* Ag3P11 in Cm, temperature: 300 K: r2SCAN lattice thermal conductivity (a) 2.3 W/(m K), lattice thermal conductivity (b) 2.1 W/(m K), lattice thermal conductivity (c) 1.8 W/(m K)
* AgCrHfS4 in Imma, temperature: 300 K: r2SCAN lattice thermal conductivity 3.1 W/(m K), isotopically pure lattice thermal conductivity 3.1 W/(m K), lattice thermal conductivity in 100 nm grains 2.0 W/(m K), lattice thermal diffusivity 1.7 mm²/s, isochoric heat capacity 1.84 MJ/(m³ K), heat capacity weighted anharmonic linewidth percent of frequency 2.4
* Zn2GaPN4 in I-4, temperature: 300 K: r2SCAN lattice thermal conductivity (a) 43 W/(m K), lattice thermal conductivity (b) 43 W/(m K), lattice thermal conductivity (c) 45 W/(m K)
* BeSe in P42/mnm, at 300 K: r2SCAN lattice thermal conductivity (a) 32 W/(m K), lattice thermal conductivity (b) 32 W/(m K), lattice thermal conductivity (c) 55 W/(m K)
* CrAsTe in P213, at 300 K: r2SCAN lattice thermal conductivity 15 W/(m K), isotopically pure lattice thermal conductivity 16 W/(m K), lattice thermal conductivity in 100 nm grains 6.7 W/(m K), lattice thermal diffusivity 8.4 mm²/s, isochoric heat capacity 1.79 MJ/(m³ K), heat capacity weighted anharmonic linewidth percent of frequency 0.42
* BaSiTeO6 in P312, temperature: 600 K: r2SCAN lattice thermal conductivity 4.2 W/(m K), isotopically pure lattice thermal conductivity 4.2 W/(m K), lattice thermal conductivity in 100 nm grains 3.4 W/(m K), lattice thermal diffusivity 1.6 mm²/s, isochoric heat capacity 2.67 MJ/(m³ K), heat capacity weighted anharmonic linewidth percent of frequency 2.3
* ZnMnFe4O8 in F-43m, temperature: 600 K: r2SCAN+U lattice thermal conductivity 8.1 W/(m K), isotopically pure lattice thermal conductivity 8.1 W/(m K), lattice thermal conductivity in 100 nm grains 4.9 W/(m K), lattice thermal diffusivity 2.3 mm²/s, isochoric heat capacity 3.54 MJ/(m³ K), heat capacity weighted anharmonic linewidth percent of frequency 4.3
* Ca5Ge3O11 in P-1, at 300 K: r2SCAN lattice thermal conductivity 2.0 W/(m K), isotopically pure lattice thermal conductivity 2.0 W/(m K), lattice thermal conductivity in 100 nm grains 1.8 W/(m K), lattice thermal diffusivity 0.86 mm²/s, isochoric heat capacity 2.33 MJ/(m³ K), heat capacity weighted anharmonic linewidth percent of frequency 3.2
* InVO4 in Cmcm, at 600 K: r2SCAN lattice thermal conductivity 5.5 W/(m K), isotopically pure lattice thermal conductivity 5.5 W/(m K), lattice thermal conductivity in 100 nm grains 3.7 W/(m K), lattice thermal diffusivity 2.0 mm²/s, isochoric heat capacity 2.77 MJ/(m³ K), heat capacity weighted anharmonic linewidth percent of frequency 3.4
* LiInMo2O8 in C2/c, at 300 K: r2SCAN lattice thermal conductivity (a) 3.5 W/(m K), lattice thermal conductivity (b) 3.0 W/(m K), lattice thermal conductivity (c) 4.5 W/(m K)
* SrSnTeO6 in P312, temperature: 300 K: r2SCAN lattice thermal conductivity 8.1 W/(m K), isotopically pure lattice thermal conductivity 8.2 W/(m K), lattice thermal conductivity in 100 nm grains 5.3 W/(m K), lattice thermal diffusivity 3.8 mm²/s, isochoric heat capacity 2.12 MJ/(m³ K), heat capacity weighted anharmonic linewidth percent of frequency 1.0
* Sm2US5 in Pnma, at 600 K: r2SCAN lattice thermal conductivity (a) 1.1 W/(m K), lattice thermal conductivity (b) 1.4 W/(m K), lattice thermal conductivity (c) 1.2 W/(m K)